Computed values

According to r2SCAN+rVV10, the reaction Hf-O + H2 → Hf-H + H-O of one molecule with one Hf-O bond in HfO2 glass (at one 1.92 Å bond picked for a low transition state, with the attacked Hf bonded to 7 O, and the leaving O to 2 Hf at an angle of 113° to the bond, with the molecule beside it, before it reacts) (remark: a learned potential made the glass) has a Hf···O separation of the attacked centre and the leaving atom of 1.93 Å, a r(Hf_attacked–H_mol) for the molecule's attacking atom of 2.79 Å, a distance of the transferred hydrogen from the incoming molecule's attacking hydrogen of 0.76 Å and a r(leaving O···transferred H) of 2.93 Å.